indium gallium zinc oxide (InGaZnO₄) (P2/m), defect pair of a substitutional Li impurity at the Zn site and a substitutional Mg impurity at the Zn site, Ga and Zn ordered in rows, charge 0, spin 1/2, about C1 symmetry, nucleus: Li with 4 O at 1.94 to 2.03 Å, part of the defect, 2.03 Å from the atom with the most spin by PBEsol on HSE06 geometries → ⁷Li Fermi contact coupling A_iso -2.01 MHz, anisotropic ⁷Li hyperfine constant b (A∥ = a + 2b) 1.51 MHz, ⁷Li quadrupole coupling constant (QCC) -0.08 MHz, local spin population from Voronoi analysis -0.003 electrons
wurtzite gallium mononitride, defect pair of a substitutional Li impurity at the Ga site and a substitutional P impurity at the N site, charge +1, spin 1/2, about C1 symmetry, nucleus: Li with 3 N at 1.88 to 2.00 Å, 1 P at 2.28 Å and 3 Ga at 2.49 to 2.72 Å, part of the defect, 2.28 Å from the atom with the most spin by DD-PBE0 on HSE06 geometries (remark: this charge is never the stable one) → ⁷Li Fermi contact coupling A_iso 8.63 MHz, anisotropic ⁷Li hyperfine constant b (A∥ = a + 2b) 1.08 MHz, ⁷Li quadrupole coupling constant (QCC) -0.41 MHz, local spin population from Voronoi analysis 0.019 electrons